Simulation summary

r²SCAN+rVV10 gives the band of the O-H stretch of hydrogen-bonded OH bonded to Si (the lower in wavenumber of 2 such; one mode per cell) at the reacting site after the step Hf-O-H* + InMe3 → Hf-O-InMe2* + CH4 (earlier: HfCl4 binds at O-H and loses Cl as HCl, then H2O replaces the grafted group's Cl with OH, releasing HCl (three times)) on (101) surface of α-cristobalite SiO2 with 4.9 Q³ silanols/nm² (in-plane cell area of 1.6 nm²) (remark: the product may have lower forms) a mean bond distance of the stretching bonds of 1.002 angstrom, a Cartesian force constant of the bonded pair projected onto the bond axis of 32.1 eV/Å² and a H···O H-bond distance of 1.63 angstrom.